1. monoclinic calcium dioxide (CaO2) (space group #15): r2SCAN average Ca-site bond length (8 nearest neighbors) 2.403 Å